First-principles data

Compound	Symmetry	Case	Functional	Remark	Result
Pd5Pt2Mn3	P4/mmm, tetragonal	-	optPBE-vdW	-	density of states N(E) averaged over approximately EF ± 0.2 eV 0.722 states/eV per atom; spin polarization ratio near the Fermi energy -1.39 %; largest atomic spin magnetic moment 3.877 μ_B
Nb3VC2N2	P3m1, trigonal	-	vdW-DF3-opt2	-	density of states N(E) averaged over approximately EF ± 0.2 eV 0.594 states/eV per atom
orthorhombic CuSrO2	-	+2.25% shear strain between [001] and [100]	r²SCAN	-	density of states N(E) averaged over approximately EF ± 0.2 eV 0.169 states/eV per atom; ΔE vs. the undeformed cell 0.824 meV per atom; shear stress τ 0.813 GPa
Al4N2PAs	R3m, rhombohedral	+2.4% biaxial strain in the (11-20) plane	GGA-PBEsol	-	density of states N(E) averaged over approximately EF ± 0.2 eV 0.153 states/eV per atom; ΔE vs. the undeformed cell 11.36 meV per atom; direction-averaged in-plane stress σip (positive for tension) 4.810 GPa
Bi2PbGa	Fm-3m, cubic	-	AM05	doubtful	density of states N(E) averaged over approximately EF ± 0.2 eV 0.659 states/eV per atom; average electron speed at the Fermi level 9.361 10⁵ m/s
Ag5Pd4	C2/m, monoclinic	-0.75% biaxial strain in the (001) plane	MS0	-	density of states N(E) averaged over approximately EF ± 0.2 eV 0.371 states/eV per atom
SnInCu	F-43m, cubic	+2% uniaxial strain along [100]	r²SCAN	-	density of states N(E) averaged over approximately EF ± 0.2 eV 0.342 states/eV per atom; average electron speed at the Fermi level 11.78 10⁵ m/s
Ni2Co4Ir	R3m, rhombohedral	-2% biaxial strain in the (0001) plane	BEEF-vdW	-	density of states N(E) averaged over approximately EF ± 0.2 eV 1.128 states/eV per atom; spin polarization ratio near the Fermi energy -51.42 %; largest atomic spin magnetic moment 1.715 μ_B
AlNiMg2	P6_3/mmc, hexagonal	+1.5% uniaxial strain along [1-100], other dimensions held	HSE	-	density of states N(E) averaged over approximately EF ± 0.2 eV 0.268 states/eV per atom; ΔE vs. the undeformed cell 1.411 meV per atom; applied uniaxial stress (σ > 0 for tension) 1.985 GPa
Cu5Ti	F-43m, cubic	+0.5% uniaxial strain along [110]	HSE	-	density of states N(E) averaged over approximately EF ± 0.2 eV 0.488 states/eV per atom; ΔE vs. the undeformed cell 0.173 meV per atom; applied uniaxial stress (σ > 0 for tension) 0.861 GPa
CoGe2	C2/m, monoclinic	-	r²SCAN	-	density of states N(E) averaged over approximately EF ± 0.2 eV 0.462 states/eV per atom
Al3CuPtRu	Pmm2, orthorhombic	-	r²SCAN	-	density of states N(E) averaged over approximately EF ± 0.2 eV 0.836 states/eV per atom; largest atomic spin magnetic moment 0.017 μ_B
BaMn2PSb	I4mm	on the lattice of BaMn2PAs	r²SCAN	-	density of states N(E) averaged over approximately EF ± 0.2 eV 0.507 states/eV per atom; spin polarization ratio near the Fermi energy -16.10 %; largest atomic spin magnetic moment 2.173 μ_B
CuPdPtCo	F-43m, cubic	-	r²SCAN	-	density of states N(E) averaged over approximately EF ± 0.2 eV 1.401 states/eV per atom; average electron speed at the Fermi level 1.798 10⁵ m/s; spin polarization ratio near the Fermi energy -88.03 %; largest atomic spin magnetic moment 2.260 μ_B
TaSr2O4	I4/mmm, tetragonal	+1.5% uniaxial strain along [100]	MS-B86bl	-	density of states N(E) averaged over approximately EF ± 0.2 eV 0.368 states/eV per atom; ΔE vs. the undeformed cell 2.343 meV per atom; applied uniaxial stress (σ > 0 for tension) 3.457 GPa
GaZn2AuBa	I4mm, tetragonal	-	r2SCAN+rVV10	-	density of states N(E) averaged over approximately EF ± 0.2 eV 0.506 states/eV per atom